formula  space group  case  functional  result
ordered CaS0.5Se0.5  R-3m  -0.75% biaxial strain in the (0001) plane  DFT (PBEsol)  volume 23.6 Å³ per atom
SrMgCdInSn  C2  -  DFT (PBEsol)  density of states within about 0.4 eV of the Fermi level 0.272 states/eV per atom; highest zone-centre vibration of the computed cell 223.3 cm⁻¹; energy of mixing from SrMg2InSn and SrCd2InSn in the I4mm structure -12.95 meV/atom
NaAlPo2  I4/mcm  -  SCAN+rVV10  mean electron mass 0.24 electron masses
LuZr3In2  P-3m1  -  HSE06 hybrid DFT  computed band gap 0.00 eV